Task: estimate the MACE-MPA-0 (machine-learned potential) result for rhombohedral Al2Co5V (R-3m).
Answer: stiffness matrix element C44 59.32 GPa, VRH Poisson's ratio 0.352, polycrystalline P-wave velocity 6.454 km/s, transverse acoustic velocity v_T in polycrystalline form 3.081 km/s and Debye temperature Θ_D from the average sound velocity 455.4 K

Q: What does HSE06 hybrid DFT give for monoclinic IrMn3RhTe8 (Cm) (at 4 gigapascals) (remark: doubtful: it relaxed to a cell whose proportions differ from the given one's by over 8%)?
A: The computed VBM–CBM gap is 0.00 eV.

Task: estimate the r2SCAN+rVV10 result for monoclinic Pt4Se10Ta (C2/m).
Answer: electronic density of states near the Fermi level (within about 0.4 eV) 0.343 states/eV per atom

Q: What does DFT-LDA give for Pb3CdSe4 (I4/mmm) (at 6 GPa)?
A: The cell volume per atom is 24.2 Å^3/atom.

Task: estimate the GW (G₀W₀@r2SCAN) result for Zn2CdTe3 (Cmc21).
Answer: computed VBM–CBM gap 2.16 eV

Q: What does HSE06 hybrid DFT give for orthorhombic Ag3Rh3Ru2 (Pmm2)?
A: The computed VBM–CBM gap is 0.00 eV.

Task: estimate the TM result for trigonal Al3Pt2 (P-3m1) (+1.5% shear deformation between [0001] and [1-100]).
Answer: electronic density of states near the Fermi level (within about 0.2 eV) 0.174 states/eV per atom, E_strained − E_unstrained 0.910 meV/atom and shear stress 1.230 GPa

Task: estimate the DFT-LDA result for CuW3 (Immm).
Answer: electronic density of states near the Fermi level (within about 0.2 eV) 0.700 states/eV per atom and Fermi-surface average of v_F 4.022 10⁵ m/s

Task: estimate the LAK result for In3GaAl2Sb6 (C222).
Answer: computed VBM–CBM gap 0.82 eV

Q: What does HSE06+D3 give for monoclinic HfS8Sn2Zr (P2/m)?
A: The cell volume per atom is 23.4 Å^3/atom.

Task: estimate the r2SCAN+D3(BJ) result for HfSnS2Se2 (Cm).
Answer: Hf-site bond length averaged over the 6 nearest neighbours 2.622 Å

Q: What does r2SCAN meta-GGA give for Ru3In2B2 (Cmmm)?
A: The Debye temperature Θ_D from the average sound velocity is 355.6 K.